Compound  Case  Functional  Remark  Mean H-O ICOHP (added H bonded to 1 O) [eV]  Mean H-O bond order ICOBI (added H bonded to 1 O)
originally adsorbate-free (111) facet of bixbyite Y2O3 after an uptake of 9.3 HCl per nm²  1.94 nm² cell  r2SCAN+rVV10  a rebuilt layer, which a real surface needn't reach; from a provisional projection  -9.15  0.75
rearranged F-bearing amorphous Al2O3 surface at an adsorbed HF coverage of 7.2 nm⁻²  1.11 nm² cell  r2SCAN+rVV10  a rebuilt layer, which a real surface needn't reach; from a provisional projection; one patch of a glass that a learned potential made  -9.10  0.74